Computed values

Y2AuSn [Amm2] by r²SCAN → average Bader volume of Y 17.1 Å³, average Bader volume of Au 34.6 Å³, average Bader volume of Sn 35.4 Å³
ScFeCoB2 [I-4m2] by r²SCAN → fractional change in magnetic moment per fractional change in volume 1.07, hydrostatic bulk modulus 211 GPa
SrNpVO6 [P312] by r²SCAN → site-resolved magnetic moment (Np) 1.21 μB, site-resolved magnetic moment (V) 0.69 μB, site-resolved magnetic moment (O) -0.06 μB
Ag2In2GeSe6 [Cc] by r2SCAN+rVV10 → B0 35 GPa